{"formula": "CsKNaP", "sg": "P3̄m1, #164", "xc": "r2SCAN meta-GGA", "bulk modulus [GPa]": 12}
{"formula": "ordered Ti₀.₈Zr₀.₂Fe", "sg": "P4/mmm, #123", "case": "at 6 GPa", "xc": "DFT (PBEsol)", "bulk modulus [GPa]": 225}
{"formula": "Hf2NiSi2", "sg": "C2/m", "xc": "PET-OMat-S (machine-learned potential)", "bulk modulus [GPa]": 166}
{"formula": "TaV₂Nb₂Si₁₀", "sg": "I4/mmm, #139", "xc": "MACE-MPA-0 (machine-learned potential)", "bulk modulus [GPa]": 199}